When NO over a complete fcc-hollow H adlayer on Ru(0001) (molecular adsorbate, areal density 0.99 nm⁻²) is calculated with RPBE (remark: a bond of the surface opens), the shortest bond from adsorbate N to surface Ru is 2.06 Å.